Simulation summary

compound, space group, system, method, density of states within about 0.4 eV of the Fermi level [states/eV per atom]
Al4 As3 In2 N3, P3m1, fixed Ga2Al4N3As3 cell, r²SCAN, 0.069